Calculated properties

Q: What does a mean-field microkinetic model on r2SCAN+rVV10//rev-vdW-DF2 (worse than guessing on published processes) give for thermal ALD of CuAl2 on Al-terminated θ-CuAl2(001) from [Cu(Me-amd)]2, then Al(CH3)2Cl, then H2 (doses: 10 Pa for 2 s then 100 Pa for 10 s then 100 Pa for 10 s, with 5 s purges, Me-amd: N,N'-dimethylacetamidinate) (remark: this model missed its lab check; growth from the precursor alone may be false; the precursor already loosens a ligand as it lands; the model has no sink for the precursor's carbon, so any that stays limits growth; saturation is unsure, as dense layers rebuild the surface; self-limited growth, off the film's composition, with solid AlN favoured; the amount may depend on the film's assumed reach)?
A: The net per-cycle Cu growth at 300 °C is 3.0 atoms/nm².